At the HSE level, TiAg2 (space group #63) (remark: not the ground state) shows a net magnetic moment μ of 0.26 μ_B/atom.